Calculated properties

- La2S3 (space group Ia-3): r2SCAN+rVV10 elongation of the equilibrium crystal habit 1, ECS flatness 1, weighted surface energy of the Wulff shape 0.60 J m⁻², formation energy E_f of 5 nm NPs -2.305 eV per atom
- valentinite (Sb2O3): r2SCAN+rVV10 formation energy per atom -1.4 eV per atom; vs lab value: formation enthalpy = -165.4 kcal/mol (I, orthorhombic, 298 K)
- CsB4O6 (space group R-3): r2SCAN, Reuss's bound at 300 K r2SCAN Reuss-averaged bulk modulus at room temperature 33.1 GPa
- Li3GeBO5 (space group Pna21): r2SCAN crystal density 3.42 g/cm^3, energy relative to competing phases 47 meV per atom, crystal binding energy relative to isolated atoms 5.16 eV per atom
- Co5Ga4As2 (space group R-3m), (0001) surface, slab: large: RPBE E_ads(Cl) from RPBE 0.04 eV
- HfTa3Si2 (space group Fmm2), (131) surface: r2SCAN γ_surf 2.6 J m⁻²
- Sc10Ru2Sn5 (space group Cm): r2SCAN magnetic moment per atom 0.0 μB per atom
- Mg3Si8O19 (space group C2/c): r2SCAN formation energy per atom -3.0 eV per atom
- Mg6ScHf5N12 (space group P2/m): LDA bulk modulus B_0 200 GPa
- Co2Mn4O11 (space group P-1), element: O: r2SCAN+U E_f(V_O) at the surface 1.03 eV
- Ca4Al6O12(O2) (space group Fmm2): HSE06 magnetic moment per atom 0.0 μB per atom
- Zr2BC (space group R-3m): r2SCAN shear modulus 107 GPa, Young modulus 271 GPa